According to DFT (r2SCAN), a (001)-oriented surface of anticotunnite Li<sub>2</sub>O (14.6 Å film) has an electron affinity of 0.86 eV.
According to BLYP, ilmenite NiTiO<sub>3</sub> (space group R-3) (remark: not the ground state) has a largest spin moment on one atom of 1.513 μB. In the lab, it shows an ordered moment of 2.3 μB (for Ni, neutron diffraction).
According to r²SCAN+D3(BJ)-ATM+SOC, an ultrathin sheet of monoclinic ordered WS<sub>1.5</sub>Te<sub>0.5</sub> (space group Cm) (1 layer) (remark: doubtful) has an ionization energy of 5.79 eV.
At the DFT (r2SCAN) level, a Cd<sub>Na</sub> center (site 2 of 2) in rhombohedral Na<sub>2</sub>TaBiO<sub>6</sub> (space group R3) (1 in 8) (remark: doubtful) shows a lattice constant c of 13.99 Å and a mean distance from the doped site to its 3 nearest neighbours of 2.220 Å.
According to BLYP, KAgSe (space group P4/nmm) (remark: doubtful: it includes the strain energy of another functional's geometry) has an energy of formation of -0.70 eV/atom.
According to hybrid DFT (HSE06), a (001)-oriented surface of orthorhombic Zr<sub>2</sub>AuC (space group Cmcm) (4.7 Å film) has a calculated band gap of 0.00 eV.
At the rev-vdW-DF2 level, tetragonal LaY<sub>4</sub>Ag (space group P4/mmm) (remark: doubtful: it includes the strain energy of another functional's geometry) shows an energy of formation of -0.07 eV/atom.
At the r²SCAN+SOC level, a (10-10)-oriented surface of trigonal Hf<sub>2</sub>N (space group P-3m1) (13.9 Å film) shows a surface energy of 2.78 J/m2.
According to PET-OMat-S (machine-learned potential), a (100)-oriented surface of tetragonal ordered MgS<sub>0.8</sub>Se<sub>0.2</sub> (space group I4/mmm) (5.6 Å film) has a surface energy of 0.96 J/m2.
At the rVV10 level, an ultrathin sheet of tetragonal MnFeS<sub>2</sub> (space group P-4m2) (2 layers) (remark: doubtful) shows a spin polarisation near the Fermi level of 53.18 % and a largest spin moment on one atom of 2.885 μB.
According to r²SCAN+rVV10, a Sb<sub>Co</sub> center in hcp Co (1 in 36) has a density of states within about 0.4 eV of the Fermi level of 0.820 states/eV per atom, a spin polarisation near the Fermi level of -65.70 % and a largest spin moment on one atom of 1.870 μB.
According to N12, rhombohedral Fr<sub>3</sub>Ag<sub>3</sub>Sb<sub>2</sub> (space group R-3m) has an elastic constant C33 of 29.71 GPa, an elastic constant C44 of 7.96 GPa, a Poisson's ratio (Hill average) of 0.304, a longitudinal speed of sound in a polycrystal of 1.915 km/s, a transverse speed of sound in a polycrystal of 1.016 km/s and an elastic Debye temperature of 100.3 K.